Simulation summary

According to r2SCAN+rVV10, monoclinic RaS·8H₂O in P2 has a ρ_calc of 2.78 g/cm3, an E_hull (compound itself excluded from the hull) of 3 meV per atom and a cohesion energy of 3.66 eV atom⁻¹. According to HSEsol, triclinic CsTlSn₂Se₆ in P1 has a theoretical minimum direct energy gap of 1.99 eV, a ρ_calc of 5.41 g/cm3 and an E_hull (compound itself excluded from the hull) of 16 meV per atom.